At the PBEsol level, Ir7Ga (Fm-3m, cubic) shows a lowest optical phonon at the zone centre (negative if imaginary) of 78.35 cm⁻¹.
According to SevenNet-l3i5 (machine-learned potential), La2TiZnTa2O2 (P-4m2) has a lowest optical phonon at the zone centre (negative if imaginary) of 36.28 cm⁻¹.
At the r2SCAN+D3(BJ) level, C7H4Cl2O (P21, monoclinic) (P = 4 GPa) shows a lowest optical phonon at the zone centre (negative if imaginary) of 35.50 cm⁻¹.
According to PET-OMat-S (machine-learned potential), Ca2Rh3P (R-3m, rhombohedral) has a lowest optical phonon at the zone centre (negative if imaginary) of 51.40 cm⁻¹.
According to LDA, a sheet of SnS2 has a lowest optical phonon at the zone centre (negative if imaginary) of 199.9 cm⁻¹.
According to SevenNet-0 (machine-learned potential), LaV2O6 (C2/m) (remark: doubtful: it relaxed to a cell whose proportions differ from the given one's by over 8%) has a lowest optical phonon at the zone centre (negative if imaginary) of -31.41 cm⁻¹.
At the MACE-MPA-0+D3(BJ) (machine-learned potential) level, Na2O8IBr (I-4m2) (remark: doubtful: it relaxed to a cell whose proportions differ from the given one's by over 8%) shows a lowest optical phonon at the zone centre (negative if imaginary) of -110.6 cm⁻¹.
At the PET-OMat-S (machine-learned potential) level, Mg2ZnSb2 (Ibam, orthorhombic) shows a lowest optical phonon at the zone centre (negative if imaginary) of 49.29 cm⁻¹.